First-principles data

Compound	Symmetry	System	Functional	Remark	Result
diamond cubic Si	Fd-3m	Au on Si's site next to Se on Si's site, charge 0, spin 1/2, about Cs symmetry, nucleus: Se with 3 Si at 2.42 Å and 1 Au at 2.76 Å, part of the defect, 2.76 Å from the atom with the most spin	HSE06	sensitive to the k-mesh	net spin within the atom's Voronoi cell 0.009 electrons; d-projected spin magnetization within the atom's PAW sphere 0.002 electrons
α-quartz SiO2	P3221	interstitial Ir, charge +2, spin 1/2, about C1 symmetry, nucleus: Ir with 5 O at 2.01 to 2.47 Å, part of the defect and with the most spin	DD-PBE0 on HSE06 geometries	-	net spin within the atom's Voronoi cell 0.874 electrons
4H-SiC	P63mc	Mg(Si)–C(Si) center, 4H polytype, charge -1, spin 1/2, on the quasi-cubic site of Si and the quasi-cubic site of Si, about C1 symmetry, nucleus: C with 1 C at 1.67 Å and 3 Si at 1.92 to 1.94 Å, 2.5 Å from the atom with the most spin	r²SCAN on HSE06 geometries	-	net spin within the atom's Voronoi cell 0.070 electrons
monoclinic HfO2	-	Zr(Hf)–C(O) center, charge +3, spin 1/2, on the O site with 3 Hf at a mean 2.08 Å, about C1 symmetry, nucleus: C with 2 O at 1.38 to 1.40 Å, 2 Hf at 2.31 to 2.45 Å and 1 Zr at 2.63 Å, part of the defect and with the most spin	r²SCAN on HSE06 geometries	-	net spin within the atom's Voronoi cell 0.542 electrons
ordered Hf0.5Zr0.5O2	Pc	S(O) center, polar orthorhombic phase, Hf and Zr in alternate (001) planes, charge -1, spin 1/2, on the O site with 1 Hf and 2 Zr at a mean 2.11 Å, about C1 symmetry, nucleus: Zr with 6 O at 2.10 to 2.38 Å and 1 S at 2.37 Å, with the most spin	DD-PBE0 on HSE06 geometries	-	net spin within the atom's Voronoi cell 0.378 electrons
cubic Y2O3	Ia-3	V(Y)–F(O) center, charge -1, spin 1/2, on the Y site with 6 O at a mean 2.28 Å, about C1 symmetry, nucleus: F with 3 Y at 2.26 to 2.41 Å, part of the defect, 5.05 Å from the atom with the most spin	r²SCAN on HSE06 geometries	this charge is never the stable one	net spin within the atom's Voronoi cell 0.000 electrons
beta-Si3N4	P63/m	Ir(Si) center, charge -1, spin 1, about Cs symmetry, nucleus: Si with 4 N at 1.66 to 1.75 Å, 3.06 Å from the atom with the most spin, mean of 2 alike	DD-PBE0 on HSE06 geometries	the ground state is unsure	net spin within the atom's Voronoi cell 0.017 electrons
As1 Ga1	-	Pt(i) center, charge +1, spin 1/2, about C1 symmetry, nucleus: Ga with 3 As at 2.40 to 2.57 Å and 1 Pt at 2.43 Å, 3.0 Å from the atom with the most spin	HSE06	-	net spin within the atom's Voronoi cell 0.019 electrons; s contribution to the site's PAW-sphere spin magnetisation 0.003 electrons; site-projected net spin of p character (PAW sphere) 0.005 electrons; d-projected spin magnetization within the atom's PAW sphere 0.001 electrons